Calculated properties

L12 Ni$_{3}$Pd, (111)-oriented surface, 8.4 Å film by GGA-PBE → average DOS within approximately ±0.2 eV of the Fermi level 1.812 states/eV per atom, spin polarisation near the Fermi level -81.85 %, maximum local spin moment 0.729 Bohr magnetons